Calculated properties

Within DFT-r2SCAN, cleavage along the (110) plane of TiSi in Pnma, No. 62 (FeB-type structure, axes b < c < a) (remark: this method missed its lab check; leaves out plastic flow and lattice trapping) is found to have an ideally brittle (Griffith) mode I toughness, minimised over crack front orientation of 1.02 MPa m^0.5 and a mode I critical stress intensity factor from the Griffith criterion, maximized over crack-front directions of 1.05 MPa m^0.5.
Within DFT-r2SCAN, cleavage along the (100) plane of ZrSi2 in Cmcm, No. 63 (C49 structure, axes c < a < b) (remark: this method missed its lab check; r2SCAN probably overstates the clean faces' magnetism; leaves out plastic flow and lattice trapping) is found to have an ideally brittle (Griffith) mode I toughness, minimised over crack front orientation of 0.94 MPa m^0.5 and a mode I critical stress intensity factor from the Griffith criterion, maximized over crack-front directions of 0.98 MPa m^0.5.